DFT results

r²SCAN+rVV10 gives the etch step (*NH)(*O)2SiF + HF(g) + NH3(g) → (*NH)(*O)SiF2 + *OH + NH3(g) (HF breaking the Si-O back bond, with NH3 as the proton's relay; NH in place of one of the site's O neighbours) on α-cristobalite SiO2(101) with 4.9 single silanols per nm² (1.63 nm² cell) (remark: a proton is already shared or passed in the adsorbed state) a change in zero-point energy on co-adsorption of the two molecules before they react of 0.20 eV.